Simulation summary

PBEsol run on FeCoAl₄ (space group P4/mmm, no. 123) finished: shear modulus = 76 GPa, E = 197 GPa
r2SCAN+U run on Li24Ni9Ge2O25 (space group P-31m) finished: shear modulus = 55 GPa, E = 142 GPa